Calculated properties

- zinc blende CdS (space group #216): r²SCAN with spin-orbit coupling split-off energy of the valence edge in r2SCAN 0.038 eV, spin splitting at the valence edge in r2SCAN 0.000 meV, spin splitting at the conduction edge in r2SCAN 0.000 meV, linear coefficient of the conduction edge's spin splitting in r2SCAN 0.00 eV Å, share of Rashba's pattern in the conduction edge's spins in r2SCAN 0.00 %
- Cu$_2$BeSnTe$_4$ (space group #82): r²SCAN with spin-orbit coupling split-off energy of the valence edge in r2SCAN 0.527 eV, spin splitting at the valence edge in r2SCAN 0.000 meV, linear coefficient of the valence edge's spin splitting in r2SCAN 0.03 eV Å, share of Rashba's pattern in the valence edge's spins in r2SCAN 0.00 %, spin splitting at the conduction edge in r2SCAN 12 meV